DFT results

compound & space group & functional & remark & result \\
\hline
W2HfO8 & P-3m1 & r2SCAN and r2SCAN+rVV10 & - & optical permittivity ε_opt 3.55; ionic permittivity 5.52; refraction index 1.89; birefringence δ 0.108; sub-gap reflectivity R 0.094; electronic contribution to the polarizability 18.6 Å³ per formula unit \\
BeCu2GeTe4 & I-4 & r2SCAN and r2SCAN+rVV10 & - & optical permittivity ε_opt 14.1; ionic permittivity 1.18; refraction index 3.75; birefringence δ 0.044; sub-gap reflectivity R 0.335; electronic contribution to the polarizability 39.2 Å³ per formula unit \\
V3Si2O8 & Pc & r2SCAN+U and HSE06 & - & optical permittivity ε_opt 5.51; ionic permittivity 14.4; refraction index 2.35; birefringence δ 0.642; sub-gap reflectivity R 0.162; electronic contribution to the polarizability 18.8 Å³ per formula unit \\
CoCs3Br5 & I4/mcm & r2SCAN+U+rVV10 and HSE06 & - & optical permittivity ε_opt 2.87; ionic permittivity 2.69; refraction index 1.69; birefringence δ 0.008; sub-gap reflectivity R 0.066; electronic contribution to the polarizability 31.1 Å³ per formula unit \\
VGaF4 & C2/c & HSE & - & optical permittivity ε_opt 3.19; refraction index 1.79; birefringence δ 0.052; sub-gap reflectivity R 0.080; electronic contribution to the polarizability 8.35 Å³ per formula unit \\
Cu3YPb2Sr2O8 & Pmna & r2SCAN and HSE06 & has imaginary modes & optical permittivity ε_opt 5.39; refraction index 2.32; birefringence δ 0.099; sub-gap reflectivity R 0.158; electronic contribution to the polarizability 32.5 Å³ per formula unit; ωLO,max 676 1/cm \\
PdNa2F4 & P2_1/c & r²SCAN & - & optical permittivity ε_opt 2.35; ionic permittivity 2.97; refraction index 1.53; birefringence δ 0.089; sub-gap reflectivity R 0.044; electronic contribution to the polarizability 6.96 Å³ per formula unit \\
PdSrGeO5 & C2/c & HSE & - & optical permittivity ε_opt 5.60; refraction index 2.37; birefringence δ 0.256; sub-gap reflectivity R 0.165; electronic contribution to the polarizability 14.8 Å³ per formula unit \\
Nb2MgO6 & Pbcn & r²SCAN & - & optical permittivity ε_opt 4.56; ionic permittivity 17.2; refraction index 2.14; birefringence δ 0.200; sub-gap reflectivity R 0.131; electronic contribution to the polarizability 13.2 Å³ per formula unit \\
FeBa3SbO7 & I4mm & HSE & - & optical permittivity ε_opt 4.19; refraction index 2.05; birefringence δ 0.061; sub-gap reflectivity R 0.118; electronic contribution to the polarizability 22.3 Å³ per formula unit \\
Fe4Ba5S11 & Pmn2_1 & HSE & - & optical permittivity ε_opt 5.60; refraction index 2.37; birefringence δ 0.075; sub-gap reflectivity R 0.165; electronic contribution to the polarizability 74.2 Å³ per formula unit \\
C4H4MnN8O2 & P2_1/c & r2SCAN+rVV10 and HSE06 & - & optical permittivity ε_opt 3.63; ionic permittivity 2.26; refraction index 1.91; birefringence δ 0.555; sub-gap reflectivity R 0.097; electronic contribution to the polarizability 22.1 Å³ per formula unit \\
BaAu2GeSe2S2 & C2 & HSE & - & optical permittivity ε_opt 6.31; refraction index 2.51; birefringence δ 0.262; sub-gap reflectivity R 0.185; electronic contribution to the polarizability 31.9 Å³ per formula unit \\
AuNbP2O8 & C2/m & r²SCAN & has imaginary modes & optical permittivity ε_opt 3.34; refraction index 1.83; birefringence δ 0.113; sub-gap reflectivity R 0.086; electronic contribution to the polarizability 20.2 Å³ per formula unit; ωLO,max 1241 1/cm \\
W2SrO6 & C2/m & r2SCAN+U and HSE06 & - & optical permittivity ε_opt 4.29; ionic permittivity 9.19; refraction index 2.07; birefringence δ 0.553; sub-gap reflectivity R 0.122; electronic contribution to the polarizability 16.2 Å³ per formula unit \\
NaErS2 & R-3m & HSE & - & optical permittivity ε_opt 4.63; refraction index 2.15; birefringence δ 0.239; sub-gap reflectivity R 0.134; electronic contribution to the polarizability 11.6 Å³ per formula unit \\
AlSr2BaO4F & I4/mcm & r²SCAN & - & optical permittivity ε_opt 3.30; ionic permittivity 10.0; refraction index 1.82; birefringence δ 0.022; sub-gap reflectivity R 0.084; electronic contribution to the polarizability 13.8 Å³ per formula unit \\
Bi2CaBa2 & Cmc2_1 & HSE & - & optical permittivity ε_opt 8.28; refraction index 2.88; birefringence δ 0.057; sub-gap reflectivity R 0.234; electronic contribution to the polarizability 36.6 Å³ per formula unit \\
SrRuTaO6 & P312 & HSE & - & optical permittivity ε_opt 4.43; refraction index 2.11; birefringence δ 0.475; sub-gap reflectivity R 0.127; electronic contribution to the polarizability 16.2 Å³ per formula unit \\
NaReO4 & I41/a & r²SCAN & - & optical permittivity ε_opt 2.93; ionic permittivity 4.17; refraction index 1.71; birefringence δ 0.068; sub-gap reflectivity R 0.069; electronic contribution to the polarizability 7.73 Å³ per formula unit \\
Cu4O3 & I4_1/amd & PBEsol+U & - & optical permittivity ε_opt 7.07; ionic permittivity 1.48; refraction index 2.66; birefringence δ 0.086; sub-gap reflectivity R 0.206; electronic contribution to the polarizability 13.3 Å³ per formula unit \\
ThOTe & P4/nmm & r²SCAN & - & optical permittivity ε_opt 8.15; ionic permittivity 14.0; refraction index 2.85; birefringence δ 0.419; sub-gap reflectivity R 0.231; electronic contribution to the polarizability 12.3 Å³ per formula unit \\
MnSbF4 & I4_1/amd & HSE & - & optical permittivity ε_opt 4.33; refraction index 2.08; birefringence δ 0.130; sub-gap reflectivity R 0.123; electronic contribution to the polarizability 12.0 Å³ per formula unit \\
AgZr2P3O12 & R-3c & HSE & - & optical permittivity ε_opt 2.88; refraction index 1.70; birefringence δ 0.033; sub-gap reflectivity R 0.067; electronic contribution to the polarizability 23.8 Å³ per formula unit \\